Simulation summary

Compound, Symmetry, Functional, Remark, Net magnetic moment [μB per atom]
rhombohedral Cl6CrMo, R3, r²SCAN+rVV10, the magnetic order is undecided, 0.75